DFT results

MS-PBEl predicts that Rb4HfS4 (I-42m) (remark: doubtful: it includes the strain energy of another functional's geometry) has a formation energy of -1.37 eV/atom. DFT-r2SCAN predicts that NbTiGe<sub>2</sub>Si<sub>2</sub> (F222, no. 22) has a density of 6.263 g/cm³, a mean distance to the nearest neighbour of 2.588 Å, a lattice constant a of 4.889 Å, a lattice constant b of 8.485 Å, a lattice constant c of 8.748 Å and a mean distance from the Nb site to its 10 nearest neighbours of 2.746 Å. DFT-HSE06 gives CdBaO<sub>2</sub> (P3<sub>1</sub>21, no. 152) a density of 5.926 g/cm³, a mean distance to the nearest neighbour of 2.264 Å, a lattice constant a of 6.157 Å, a lattice constant c of 7.213 Å and a mean distance from the Cd site to its 4 nearest neighbours of 2.197 Å. PET-OMat-S (machine-learned potential) predicts that AlYSi<sub>2</sub> (P-3m1, no. 164) has a formation energy of -0.45 eV/atom.